Simulation summary

CoPdSi2 (P21), -4.5% biaxial strain in the (001) plane by DFT-PBEsol => longest distance from Pd to its first shell of neighbours 3.072 Å, strain normal to the (001) plane 8.424 %
trigonal Ga2Al2N3As (P3m1), -1% [11-20] uniaxial strain by CHGNet 0.3.0 (machine-learned potential) => energy relative to the unstrained cell 0.450 meV/atom, uniaxial stress, positive in tension -1.135 GPa
Pb4SSeTe2 (C2/m) by SevenNet-0 (machine-learned potential) => volume 32 Å³/atom
rhombohedral ScGa2AlO6 (R3), ε = +2.4% along [0001], all other strain components zero by DFT-PBE => hole mass (harmonic mean over directions) 2.232 m_e